First-principles data

a-In–Ga–Zn–O with cation ratio In:Ga:Zn = 1:1:2, O atom (bonded to 2 In and 2 Zn; 2.65 Å from the defect) at interstitial H (charge +1; as a hydroxyl; nearest metals Ga at 2.5 Å, Zn at 2.6 Å, Ga at 2.7 Å, In at 2.7 Å and In at 2.8 Å) | r2SCAN (remark: such values missed their lab check; a learned potential made the glass; includes a lasting rearrangement of the glass) | ¹⁷O quadrupole coupling constant (C_Q) 1.73 MHz | quadrupole asymmetry parameter η 0.47
a-In–Ga–Zn–O with cation ratio In:Ga:Zn = 1:2:1, O atom (bonded to 1 In and 3 Ga at 1.88 to 2.38 Å), quenched structure 7, no defects | HSE06 on r2SCAN geometries (remark: such values missed their lab check; a learned potential made the glass) | ¹⁷O quadrupole coupling constant (C_Q) 2.30 MHz
non-crystalline In-Zn oxide of metal composition In:Zn = 2:1, O atom (bonded to 2 In and 2 Zn at 1.92 to 2.21 Å), quenched structure 3, no defects | r2SCAN (remark: such values missed their lab check; a learned potential made the glass) | ¹⁷O quadrupole coupling constant (C_Q) 1.61 MHz | quadrupole asymmetry parameter η 0.88
non-crystalline In-Zn oxide of metal composition In:Zn = 1:5, O atom (bonded to 1 In and 3 Zn at 1.89 to 2.23 Å), quenched structure 6, no defects | HSE06 on r2SCAN geometries (remark: such values missed their lab check; a learned potential made the glass) | ¹⁷O quadrupole coupling constant (C_Q) 5.18 MHz
amorphous In-Ga-Zn oxide (In:Ga:Zn = 2:3:1), O atom (bonded to 2 In and 2 Ga; 2.57 Å from the defect) at interstitial H (charge -1; as a hydroxyl; nearest metals Ga at 2.3 Å, In at 2.7 Å, In at 2.8 Å, In at 3.1 Å and Ga at 3.2 Å) | HSE06 on r2SCAN geometries (remark: such values missed their lab check; a learned potential made the glass; it may ionize in a larger cell; metals trap two of the electrons, and in HSE06 such forms are almost never as stable as charge +1) | ¹⁷O quadrupole coupling constant (C_Q) -3.68 MHz
a-In–Ga–Zn–O with cation ratio In:Ga:Zn = 10:1:1, O atom (bonded to 3 In and 1 Ga at 1.86 to 2.36 Å), quenched structure 5, no defects | HSE06 on r2SCAN geometries (remark: such values missed their lab check; a learned potential made the glass) | ¹⁷O quadrupole coupling constant (C_Q) 2.54 MHz
a-In–Ga–Zn–O with cation ratio In:Ga:Zn = 1:4:1, O atom (of a hydroxyl; neighbours Ga at 1.93 Å (which has 4 O), In at 2.21 Å (5 O); H at 0.974 Å; 0.97 Å from the defect) at interstitial H (charge +1; as a hydroxyl; nearest metals Ga at 2.4 Å, Ga at 2.6 Å, In at 2.6 Å, Zn at 2.8 Å and In at 3.3 Å) | r2SCAN (remark: such values missed their lab check; a learned potential made the glass; includes a lasting rearrangement of the glass) | ¹⁷O quadrupole coupling constant (C_Q) 7.40 MHz | quadrupole asymmetry parameter η 0.63
a-In–Ga–Zn–O with cation ratio In:Ga:Zn = 3:2:1, O atom (bonded to 1 In and 2 Ga; 3.19 Å from the defect) at an O vacancy holding one H (charge -1; as H on metal; the missing O was bonded to 2 In and 2 Ga; nearest metals Ga at 1.6 Å, In at 2.1 Å, Ga at 2.2 Å, In at 2.8 Å and Zn at 3.4 Å) | r2SCAN (remark: such values missed their lab check; a learned potential made the glass; it may ionize in a larger cell; metals trap two of the electrons, and in HSE06 such forms are almost never as stable as charge +1) | ¹⁷O quadrupole coupling constant (C_Q) 4.50 MHz | quadrupole asymmetry parameter η 0.22
a-In–Ga–Zn–O with cation ratio In:Ga:Zn = 3:1:1, O atom (bonded to 1 In and 2 Ga at 1.96 to 2.11 Å), quenched structure 8, no defects | r2SCAN (remark: such values missed their lab check; a learned potential made the glass) | ¹⁷O quadrupole coupling constant (C_Q) 4.48 MHz | quadrupole asymmetry parameter η 0.74
a-In–Ga–Zn–O with cation ratio In:Ga:Zn = 1:3:2, O atom (bonded to 1 In, 2 Ga and 1 Zn at 1.83 to 2.52 Å), quenched structure 8, no defects | HSE06 on r2SCAN geometries (remark: such values missed their lab check; a learned potential made the glass) | ¹⁷O quadrupole coupling constant (C_Q) -2.36 MHz
amorphous Ga2O3, O atom (bonded to 3 Ga; 3.27 Å from the defect) at interstitial H (charge -1; as a hydroxyl; nearest metals Ga at 2.5 Å, Ga at 2.5 Å, Ga at 2.7 Å, Ga at 3.2 Å and Ga at 3.2 Å) | LAK on r2SCAN geometries (remark: such values missed their lab check; a learned potential made the glass; metals trap two of the electrons) | ¹⁷O quadrupole coupling constant (C_Q) 5.79 MHz
amorphous In-Ga-Zn oxide (In:Ga:Zn = 2:1:3), O atom (bonded to 1 In and 3 Zn; 2.45 Å from the defect) at an O vacancy with one H 3.7 Å away (charge +1; as H on metal; the missing O was bonded to 3 In and 2 Zn; the metals nearest to the vacant site are Zn at 2.2 Å, In at 2.2 Å, In at 2.3 Å, In at 2.5 Å and Zn at 2.5 Å) | HSE06 on r2SCAN geometries (remark: such values missed their lab check; a learned potential made the glass) | ¹⁷O quadrupole coupling constant (C_Q) -2.07 MHz
amorphous In-Ga-Zn oxide (In:Ga:Zn = 5:1:3), O atom (neighbours Zn at 1.96 Å (which has 3 O), Zn at 2.05 Å (5 O), In at 2.13 Å (6 O), In at 2.28 Å (5 O); 2.53 Å from the defect) at an O vacancy with one H 3.0 Å away (charge -1; as H on metal; the missing O was bonded to 1 Ga and 2 Zn; the metals nearest to the vacant site are Ga at 1.6 Å, Zn at 1.7 Å, Zn at 2.0 Å, Zn at 3.0 Å and Zn at 3.2 Å) | HSE06 on r2SCAN geometries (remark: such values missed their lab check; a learned potential made the glass; it may ionize in a larger cell; metals trap two of the electrons, and in HSE06 such forms are almost never as stable as charge +1) | ¹⁷O quadrupole coupling constant (C_Q) 1.99 MHz | quadrupole asymmetry parameter η 0.46
non-crystalline In-Ga oxide of metal composition In:Ga = 2:1, O atom (bonded to 1 In and 2 Ga; 3.15 Å from the defect) at an O vacancy (charge +2; the missing O was bonded to 3 Ga; nearest metals Ga at 2.2 Å, Ga at 2.5 Å, Ga at 2.6 Å, Ga at 2.8 Å and Ga at 3.1 Å) | r2SCAN (remark: such values missed their lab check; a learned potential made the glass; the structure isn't a minimum in HSE06) | ¹⁷O quadrupole coupling constant (C_Q) 4.39 MHz | quadrupole asymmetry parameter η 0.48
non-crystalline In-Ga oxide of metal composition In:Ga = 1:2, O atom (bonded to 3 Ga; 3.19 Å from the defect) at interstitial H (charge +1; as a hydroxyl; nearest metals Ga at 2.2 Å, Ga at 2.4 Å, Ga at 2.5 Å, In at 2.9 Å and Ga at 3.3 Å) | HSE06 on r2SCAN geometries (remark: such values missed their lab check; a learned potential made the glass) | ¹⁷O quadrupole coupling constant (C_Q) 4.29 MHz
non-crystalline InGaZnO4 formed by cooling at 3 kelvin per picosecond, O atom (bonded to 2 In and 1 Ga; 3.76 Å from the defect) at an O vacancy with one H 2.2 Å away (charge -1; as H on metal; the missing O was bonded to 2 Ga and 1 Zn; the metals nearest to the vacant site are Ga at 1.6 Å, Ga at 1.6 Å, Zn at 2.1 Å, Ga at 3.2 Å and Zn at 3.4 Å) | HSE06 on r2SCAN geometries (remark: such values missed their lab check; a learned potential made the glass; metals trap two of the electrons, and in HSE06 such forms are almost never as stable as charge +1) | ¹⁷O quadrupole coupling constant (C_Q) 5.53 MHz